We ran rVV10+U on BiSbCr2O6 (R3) and found that its largest spin moment on one atom is 3.006 μB. When KLiMn₃O₆ (#5) (under 12 GPa) is calculated with HSEsol, the largest spin moment on one atom is 3.653 μB. We ran r2SCAN on LiBaV₂F₁₁ (#87) and found that its largest spin moment on one atom is 1.010 μB. We ran PBE on Ta₃IrNi₂ (#51) and found that its largest spin moment on one atom is 0.000 μB.